Within DFT-PBEsol, a (010) slab of Ag2 Si1 Te3 in P2₁/c (7.3 Å slab) is found to have an electron affinity of 4.56 eV. BaSr8Ca4 in I4/m was studied in SevenNet-l3i5 (machine-learned potential), where its shear modulus (Hill average) equals 5.83 GPa, its Young's modulus (Hill average) equals 15.27 GPa, its elastic constant C11 equals 18.06 GPa, its elastic constant C12 equals 10.78 GPa, its elastic constant C13 equals 11.43 GPa and its elastic constant C33 equals 16.75 GPa.